| crystal | space group | system | method | remark | result |
|---|---|---|---|---|---|
| gas-phase reaction Pt(CO)3(PF3) → Pt(CO)3 + PF3 | - | - | a collision-limit estimate on PBE0-D3(BJ) | not checked against measurements | upper-limit estimate of log10(k∞ / s⁻¹) at T = 200 °C 9.7; upper-limit estimate of log10(k∞ / s⁻¹) at T = 300 °C 11.3; upper-limit estimate of log10(k∞ / s⁻¹) at T = 400 °C 12.3 |
| C at the Σ3 STGB (boundary plane (111), tilt axis [1-10]) in bcc Mo | - | 1.45 solute atoms per nm² | RPBE | the same calculation in r2SCAN missed its lab check | E_seg at the most stable site (reference: most stable site in bulk Mo, negative = bound) -2.22 eV |
| beta-Ga2O3 | C2/m | Si on Ga's site next to a vacancy of Ga, charge -1, spin 1/2, on the Ga site with 4 O at a mean 1.84 Å and the Ga site with 4 O at a mean 1.84 Å, about Cs symmetry, nucleus: O with 3 Ga at 1.84 to 1.95 Å, 2.47 Å from the atom with the most spin | PBEsol on HSE06 geometries | this charge is never the stable one | ¹⁷O isotropic hyperfine coupling constant -2.84 MHz; electron–nuclear dipolar coupling constant T for ¹⁷O (A∥ = A_iso + 2T) -10.0 MHz; electric quadrupole interaction constant eQV_zz/h of O-17 5.44 MHz; N↑ − N↓ in the atom's Voronoi cell 0.059 electrons |
| gaseous CrH2⁻ | - | sextet, anion of: chromium dihydride | ωB97X-D3(BJ) | - | Cr partial atomic charge (Hirshfeld) -0.32 e; Hirshfeld charge per H atom -0.34 e; net Hirshfeld spin population at the Cr site 4.92; Hirshfeld spin on each H 0.04 |
| In1 P1 | F-43m | under a constant hydrostatic pressure of 8 GPa, in tension along [111], other stresses relaxed, stress and strain counted from the hydrostatic state | r²SCAN | - | dilatation at 27.5% applied strain in tension 15.0 %; dilatation at 30% applied strain in tension 20.0 % |
| Zn-Zr co-doped wurtzite Al0.75Sc0.25N with 8.33% Zn and 8.33% Zr on the cation sites | - | stress-free, one quasi-random Al28Sc12Zr4Zn4N48 cell, single domain | r²SCAN | the same calculation in r2SCAN+rVV10 missed its lab check | piezoelectric coefficient d33 21.9 pm/V; piezoelectric coefficient d31 -8.0 pm/V; piezoelectric coefficient d15 -2.9 pm/V; d33,f with in-plane substrate clamping, along c 11.91 pm/V |
| Ru(0001)-p(2×2)-O (θ = 1/4, hcp sites) | - | O atom (bonded to H and C, and to Ru of the surface; donating an H bond to O) of intact adsorbed MeOH, coverage 0.99 per nm² | r2SCAN ΔSCF on r2SCAN+rVV10 geometries | not checked against measurements | core-level O 1s binding-energy shift (relative to O bonded to H and C in gaseous MeOH, after adding the adsorbate-free surface's work function) -0.64 eV; initial-state part of the O 1s shift (relative to O bonded to H and C in gaseous MeOH, after adding the adsorbate-free surface's work function) 2.53 eV; final-state (screening) part of the O 1s shift (relative to O bonded to H and C in gaseous MeOH, after adding the adsorbate-free surface's work function) -3.17 eV |
| non-crystalline In–Ga–Zn oxide with [In]:[Ga]:[Zn] = 2:2:1 | - | Zn atom (bonded to 5 O; 3.37 Å from the defect) at interstitial H (charge -1; as H on metal; nearest metals In at 1.9 Å, In at 2.0 Å, Ga at 2.8 Å, Ga at 3.0 Å and In at 3.3 Å) | HSE06 on r2SCAN geometries | such values missed their lab check; a learned potential made the glass; usually not the lowest form at this charge | C_Q (e²qQ/h) of ⁶⁷Zn 19.0 MHz |
| one He atom on free-standing graphene with a ten-atom hole (two fused rings) whose 8 rim atoms each carry one H | - | - | RPBE-D3(0) on r2SCAN+rVV10 geometries | r2SCAN+rVV10 missed its lab check on the few such cases measured | physisorption energy E_phys (negative if exothermic) -0.036 eV |
| phosphosilicate glass with one P to eight Si (modelled as Si32P4O74) | - | reaction P-O + H2O → P-OH + H-O of one molecule with one P-O bond, at one 1.56 Å bond picked for a low transition state, with the attacked P bonded to 4 O, and the leaving O to 1 P and 1 Si at an angle of 153° to the bond | r2SCAN on r2SCAN+rVV10 geometries | barely checked against measurements; the glass is a bond-switching model; other bonds change too; probably about 0.2 eV too low, to judge by coupled cluster on molecules; the highest of 2 saddles; the H passes by way of another atom; a higher saddle may lie on the way | transition state energy ETS (referenced to the free gas and pristine glass) 1.00 eV; energy barrier relative to the most stable pre-reaction complex at the bond 1.37 eV |
| ordered Hf0.5Zr0.5O2 | Pc | H_i-C_O complex, polar orthorhombic phase, Hf and Zr in alternate (001) planes, charge 0, spin 1/2, on the O site with 2 Hf and 1 Zr at a mean 2.11 Å, about C1 symmetry, nucleus: O with 2 Zr at 2.03 to 2.14 Å and 1 Hf at 2.18 Å, 2.76 Å from the atom with the most spin | PBEsol on HSE06 geometries | this charge is never the stable one | ¹⁷O isotropic hyperfine coupling constant -9.98 MHz; electron–nuclear dipolar coupling constant T for ¹⁷O (A∥ = A_iso + 2T) -7.70 MHz; electric quadrupole interaction constant eQV_zz/h of O-17 1.12 MHz; N↑ − N↓ in the atom's Voronoi cell 0.053 electrons |
| C | Fd-3m | Ti hopping between interstitial positions, path: the lowest for long-range travel, charge 0 | r²SCAN | this method missed its lab check | lowest principal value of the elastic dipole difference, saddle point minus orientation-averaged ground state (positive = expansive) -50.2 eV; ΔP2 (ΔP1 ≤ ΔP2 ≤ ΔP3), principal values of the saddle-point elastic dipole minus the orientation-averaged ground-state dipole, positive = expansive 25.7 eV; max. principal value of the migration dipole tensor, transition state minus orientational average of the ground state (> 0 for expansion) 25.7 eV |